DFT results

Crystal & Symmetry & System & Theory & Remark & Result \\
\hline
SiBr$_2$Cl$_2$* dissociation to SiBrCl$_2$* + Br* over the hexagonal MoSi$_2$(10$\bar{1}$1) surface with Si termination & - & - & optB88-vdW//rev-vdW-DF2 & not checked against measurements; the surface itself rearranges & reaction energy relative to isolated adsorbed species, without coadsorbate interactions -0.94 eV \\
O-O dimer formed by self-trapped holes (peroxide, defect charge +2) in a-InGaZnO$_4$ at a reduced mass density of 5.53 g/cm³ & - & on atoms within a few Å of an O site at the VBM, initially bonded to Ga (1.84 Å), Zn (1.87 Å) and Zn (1.91 Å) & HISS & a learned potential made the glass; not checked against measurements, and a related check on crystals missed; a single hole may be bound too weakly; one site in one model & effective U of the defect -0.42 eV \\
rhombohedral BaTiO3 & R3m & Ge on Ba's site & DFT-HSE06 & the host's gap is unsure & ε(2+/0) − E$_v$ 1.91 eV; E$_c$ − ε(2+/0) 2.38 eV \\
dissociation of adsorbed CH$_3$C(CH)OH into adsorbed CH$_3$C(CH)O and H on Ru(10$\bar{1}$5) & - & - & rev-vdW-DF2 & this method missed its lab check & activation energy (E$_a$) relative to the adsorbed reactant state 0.46 eV \\
Si$_2$H$_6$ on hydroxylated anatase TiO$_2$(001) with 4.7 terminal OH per nm² & - & undissociated, 0.78 molecules/nm² & r2SCAN+rVV10 & the real surface's reconstruction is left out; at best metastable, as a reacted form is lower in r2SCAN+rVV10 & d$_{min}$(H_ads···Ti_surf), nonbonded 3.08 Å; largest-magnitude change in Si-Si bond length on adsorption (signed) 0.015 Å; largest Δd(Si-H) on adsorption 0.006 Å \\
clean (0001) surface of β-Si$_3$N$_4$ & - & surface N atom (bonded to H and 2 Si; 0.3 Å below the adsorbate-free surface's top heavy atom) beside reacted EtOH (split into C2H5O (on Si) and H (on N)), coverage 0.67 × 10¹⁴ cm⁻² & HSE06 ΔSCF on r2SCAN+rVV10 geometries & its lab check passed, but had no case like this; the surface is metastable, as it has a lower form; other products may be lower & N 1s core-level binding energy (CLBE, from the surface's pre-adsorption vacuum level, aligned to one measured peak) 403.41 eV; N 1s relative binding energy (substrate line set to zero) 0.75 eV \\
4H-SiC(0001), with one H on each top Si atom & - & etch step (*C)SiH3 + H(g) → *CH + SiH3(g) (H• breaking the last Si-C back bond, from the C side; once the site has reacted with 2 H2), 0.98 nm² cell & r2SCAN+rVV10 & on the hexagonally stacked one of this polytype's two terraces & slab HOMO energy vs. vacuum before the reaction step -6.03 eV; E$_{LUMO}$ (slab, before reaction, vs. vacuum) -3.22 eV \\
W(100) slab with a single Mo-for-W substitution at 3.1 Å depth & - & - & rev-vdW-DF2 & - & height of Mo relative to the top atomic plane of the clean surface -3.07 Å; displacement Δr of Mo from its nominal lattice site 0.00 Å; shortest Mo–W distance 2.73 Å; Bader charge on Mo 0.15 e; maximum displacement of the host atoms 0.01 Å \\
diamond cubic Si & Fd-3m & Tc on Si's site, charge +1, spin 1, about Td symmetry, nucleus: Tc with 4 Si at 2.41 to 2.42 Å, part of the defect and with the most spin & DFT-HSE06 & transition-metal guests' couplings missed their lab check; not fully relaxed; the orbital term is left out, and may be large & isotropic ⁹⁹Tc hyperfine coupling a -154 MHz; axial ⁹⁹Tc hyperfine coupling b (A∥ = a + 2b) 0.00 MHz \\
AgCl in its bulk form & Fm-3m & etch reaction AgCl(s) + 2 PMe3(g) → AgCl(PMe3)2(g) & ωB97M-V//r2SCAN+rVV10 & only r2SCAN+rVV10 has a lab check's verdict & overall reaction energy, normalized per atom removed -0.10 eV \\
zinc blende GaP & No. 216 & As in an interstitial position & DFT-HSE06 & - & d$_{NN}$(As–P) at q = 0 2.30 Å; d$_{NN}$(As–Ga) at q = -1 2.29 Å \\
monoclinic HfO$_2$ & No. 14 & C in an interstitial position, μ$_{tot}$(q = +2) = 0 μB, μ$_{tot}$(q = +1) = 1 μB & DD-r2SCAN & such barriers missed their lab check, and real ones can be far lower & E$_b$ (Marcus), electron capture, q = +2 0.18 eV \\